Computed values

DFT-PBEsol run on orthorhombic CdZnO2(100) surface (Pna2_1), 11.8 Å thick film finished: surface energy = 0.86 J/m2